triclinic C4H8N10O2 (space group P-1) was studied in r2SCAN+rVV10, where its elastic stiffness constant C45 equals 17.1 GPa, its elastic stiffness constant C46 equals -11.2 GPa and its elastic stiffness constant C56 equals -16.4 GPa.
Within r2SCAN+rVV10, monoclinic C4H10CdCl4F6N2 (space group C2/c) is found to have a C 2p orbital occupancy per atom of 2.1, a centroid of the occupied C 2p PDOS (E_VBM = 0) of -6.40 eV, a Cl 3p orbital occupancy per atom of 5.7, a centroid of the occupied Cl 3p PDOS (E_VBM = 0) of -1.03 eV, a F 2p orbital occupancy per atom of 5.3 and a centroid of the occupied F 2p PDOS (E_VBM = 0) of -5.50 eV.
Within r²SCAN, monoclinic Ca2GaNbO6 (space group P2_1/c) is found to have an electron effective mass along b of 2.5 m₀, an electron effective mass at 16° from the normal to the ab plane of 2.6 m₀ and an effective electron mass at 16° to the a direction of 5.3 m₀.
Within r²SCAN, tetragonal W2AlGe3 (space group P4mm) is found to have a spectral position of the reflectivity minimum of 480 nm and a R at the reflectance dip of 45 %.
Within r2SCAN+rVV10, monoclinic Pd2AuF6 (space group C2/m) is found to have an average spin moment per Au atom including induced moments of 1 Bohr magnetons.
Within r²SCAN, cubic Mg6GaO8 (space group Fm-3m) is found to have a CIELAB lightness L* of 19, an a* value of 8, a b* of -1 and a chroma C* of 8.
CsCl-type PdBe was studied in r²SCAN, where its CIELAB lightness L* equals 78, its a* value equals 4, its b* equals 8 and its chroma C* equals 9.
hexagonal La10Bi3Te3 (space group P-62m) was studied in r2SCAN+rVV10, where its atomic volume equals 33.0 Å3/atom.
tetragonal ScTi2W (space group P4/mmm) was studied in r²SCAN, where its calculated band-gap energy (incl. SOC) equals 0.00 eV.
KCuPaTe3 (space group Cmcm) was studied in r2SCAN+rVV10, where its K 3p orbital occupancy per atom equals 6.0, its centroid of the occupied K 3p PDOS (E_VBM = 0) equals -14.66 eV, its Cu 3d orbital occupancy per atom equals 9.8, its centroid of the occupied Cu 3d PDOS (E_VBM = 0) equals -2.59 eV, its Pa 6d orbital occupancy per atom equals 2.6 and its Pa 5f orbital occupancy per atom equals 1.9.
breithauptite (NiSb) (space group P63/mmc) was studied in r²SCAN, where its interband contribution to ε2 at 0.5 eV equals 50, its interband contribution to ε2 at 0.75 eV equals 30, its interband contribution to ε2 at 1 eV equals 26, its interband contribution to ε2 at 1.25 eV equals 25, its interband contribution to ε2 at 1.5 eV equals 22 and its interband contribution to ε2 at 2 eV equals 15.
Within r²SCAN, monoclinic LaZn11Ga (space group C2/m) is found to have an atomic volume of 15.9 Å3/atom.
tetragonal La2FeIr3P4 (space group P-4m2) was studied in r²SCAN, where its atomic volume equals 17.0 Å3/atom.
monoclinic Ti2CoGe2 (space group C2/m) was studied in r²SCAN, where its atomic volume equals 14.7 Å3/atom.
Within r2SCAN+rVV10, monoclinic C16H10 (space group P2_1/c) is found to have an elastic stiffness constant C44 of 6.9 GPa, an elastic stiffness constant C55 of 5.5 GPa, an elastic stiffness constant C66 of 6.7 GPa, an elastic stiffness constant C15 of 2.6 GPa, an elastic stiffness constant C25 of 1.3 GPa and an elastic stiffness constant C35 of 0.3 GPa.
rhombohedral Sr3Pd7Cu2 (space group R-3m) was studied in r²SCAN, where its density of states at the Fermi level equals 0.35 per eV per atom.